DFT results

1. rhombohedral RbDyS2(10-14)/cubic InP(110) interface: r²SCAN+rVV10 ideal work of separation 0.630 J/m^2, d_min (film–substrate) 2.62 Å, dipole potential step across the interface -1.33 eV
2. cubic Xe(100)/orthorhombic Ag2BaSnS4(001) interface: r²SCAN+rVV10 ideal work of separation 0.127 J/m^2, d_min (film–substrate) 3.87 Å, dipole potential step across the interface -0.172 eV
3. monoclinic PbTi3O7(100)/rhombohedral GeTe(11-20) interface: r²SCAN+rVV10 ideal work of separation 0.617 J/m^2, d_min (film–substrate) 1.83 Å, dipole potential step across the interface -1.80 eV
4. P-3m1 Ni2In3(0001) on Fd-3m HfMo2(100): r²SCAN+rVV10 ideal work of separation 3.53 J/m^2, d_min (film–substrate) 2.34 Å, V_CPD 0.568 eV
5. zinc-blende ZnTe(100)/cubic SrTiO3(100) interface: r²SCAN+rVV10 ideal work of separation 0.747 J/m^2, d_min (film–substrate) 1.92 Å, dipole potential step across the interface 2.66 eV
6. TaN(10-10) [P-6m2]/marcasite-type NiSb2(101) interface, lattice match 2: r²SCAN+rVV10 ideal work of separation 0.773 J/m^2, d_min (film–substrate) 2.13 Å, V_CPD 0.841 eV
7. rhombohedral Al2O3(0001)/α-Cr2O3(0001) interface: r²SCAN+rVV10 ideal work of separation 3.68 J/m^2, d_min (film–substrate) 1.98 Å, dipole potential step across the interface 0.451 eV
8. brookite-structured TiO2(001) with a Rh(001) overlayer: r²SCAN+rVV10 (remark: this method failed a lab check: a work of adhesion's change between two substrates) ideal work of separation 1.68 J/m^2, W_adh (upper limit 2 × metal surface energy) 1.68 J/m^2, contact angle 117 deg